Simulation summary

Formula	Space group	System	Functional	Remark	Result
ordered PbSe0.375Te0.5S0.125	Pm, No. 6	-	DFT (r2SCAN)	-	hole conductivity effective mass (directional harmonic mean) 0.137 mₑ; median optical excitation energy 2.603 eV; alloy formation enthalpy from the P2/m parent compounds Pb8Se3Te5 and Pb8Se3S5 14.37 meV/atom
In2Al3AgSe8	P-4, No. 81	-	DFT (PBEsol)	-	hole conductivity effective mass (directional harmonic mean) 0.893 mₑ; Hill shear modulus 17.06 GPa; Young's modulus E in the Hill approximation 43.74 GPa; Γ-point frequency of the computational cell's topmost phonon branch 386.7 1/cm; alloy formation enthalpy from the P-42m parent compounds AgIn5Se8 and AgAl5Se8 -1.829 meV/atom; Poisson's ratio (Hill) 0.282
ReLi2Br6	P-31m, No. 162	-	rVV10	not the ground state; doubtful	hole conductivity effective mass (directional harmonic mean) 1.463 mₑ
W3Mo2S5Se5	Cm	sheet, 2 layers	r²SCAN+D3(BJ)	-	hole conductivity effective mass (directional harmonic mean) 1.131 mₑ
ordered Ba0.5Sr0.5Se0.25Te0.75	Cmmm, No. 65	-	DFT (r2SCAN)	-	hole conductivity effective mass (directional harmonic mean) 0.479 mₑ; Hill shear modulus 21.04 GPa; Young's modulus E in the Hill approximation 52.44 GPa; alloy formation enthalpy from the Cmmm parent compounds Ba4SeTe3 and Sr4SeTe3 16.08 meV/atom; Poisson's ratio (Hill) 0.246; isotropic aggregate VP 3.599 km/s
ordered Si0.25Ge0.75SSe	P1, No. 1	-	rev-vdW-DF2	doubtful	hole conductivity effective mass (directional harmonic mean) 1.192 mₑ
OsWMoTe4	P-1, No. 2	-	mBEEF	-	hole conductivity effective mass (directional harmonic mean) 0.518 mₑ
Al2BP2As	P3m1, No. 156	-	DFT (PBEsol)	-	hole conductivity effective mass (directional harmonic mean) 0.281 mₑ; Hill shear modulus 54.62 GPa; Young's modulus E in the Hill approximation 137.3 GPa; c11 167.2 GPa; c12 50.50 GPa
SnAg2BeS4	I-4, No. 82	-	DFT (r2SCAN)	-	hole conductivity effective mass (directional harmonic mean) 0.636 mₑ
BeCuAgCl4	I-4	-	TASK	doubtful	hole conductivity effective mass (directional harmonic mean) 3.688 mₑ
Cd2TlRbK2Si2S8	P222, No. 16	-	WC	-	hole conductivity effective mass (directional harmonic mean) 1.762 mₑ
AuMgRbTe2	Cmme, No. 67	-	DFT (PBEsol)	doubtful	hole conductivity effective mass (directional harmonic mean) 0.567 mₑ
tetragonal antiperovskite Li2HOCl	-	-	r²SCAN+rVV10	-	hole conductivity effective mass (directional harmonic mean) 1.382 mₑ
Mo2STe3	Pmn21	sheet, 2 layers	rev-vdW-DF2	-	hole conductivity effective mass (directional harmonic mean) 1.579 mₑ
ordered Bi2Te2Se0.5S0.5	P2/m, No. 10	-	LDA (VWN)	doubtful: the gap is so narrow that the bands may be inverted	hole conductivity effective mass (directional harmonic mean) 0.135 mₑ
SnO2	P-3m1	-	rev-vdW-DF2	doubtful	hole conductivity effective mass (directional harmonic mean) 2.450 mₑ